Calculated properties

HSE06-D3//r2SCAN+rVV10 run on NF3 on dehydrated amorphous SiO2 with strained, exposed Si and 1.4 free OH/nm², coverage 0.69 per nm², reacted: split into NOF (with O from the surface, unbound) and 2 × F (on Si), 2 F-N bonds opened (remark: the same calculation in r2SCAN+rVV10 missed its lab check; one small patch, and a learned potential made the glass; the surface is metastable, as it has a lower form; other products may be lower) finished: energy of reactive adsorption from the gas phase, negative for exothermic adsorption = -5.16 eV